La4Sb2O (I4/mmm) by r²SCAN+rVV10 -> mean imaginary part of the interband dielectric function from 800 to 2500 nm 22
palladium silicide (Pd₂Si) (Pnma, orthorhombic) by r2SCAN meta-GGA -> mean imaginary part of the interband dielectric function from 800 to 2500 nm 22
Mg₈RuSn₂ (Immm, orthorhombic) by r2SCAN meta-GGA -> mean imaginary part of the interband dielectric function from 800 to 2500 nm 26
Mg₂Rh₅B₃ (P4/mbm, tetragonal) by r2SCAN meta-GGA -> mean imaginary part of the interband dielectric function from 800 to 2500 nm 29
NiVTe (P3̄m1, trigonal) by r²SCAN+rVV10 -> mean imaginary part of the interband dielectric function from 800 to 2500 nm 20
LaY2In (P4/mmm) by r2SCAN meta-GGA -> mean imaginary part of the interband dielectric function from 800 to 2500 nm 27
AgAu₅Si (P4/mmm, tetragonal) by r2SCAN meta-GGA -> mean imaginary part of the interband dielectric function from 800 to 2500 nm 30
Au₃Ga (Cmcm, orthorhombic) by r2SCAN meta-GGA -> mean imaginary part of the interband dielectric function from 800 to 2500 nm 52
TiPd₂Cu (I4/mmm, tetragonal) by r2SCAN meta-GGA -> mean imaginary part of the interband dielectric function from 800 to 2500 nm 21
NbMn4P2 (P42/mnm) by r2SCAN meta-GGA -> mean imaginary part of the interband dielectric function from 800 to 2500 nm 48
ZrZnGa (Pnma, orthorhombic) by r2SCAN meta-GGA -> mean imaginary part of the interband dielectric function from 800 to 2500 nm 24
PdAg₂Zn (P4/mmm, tetragonal) by r2SCAN meta-GGA -> mean imaginary part of the interband dielectric function from 800 to 2500 nm 31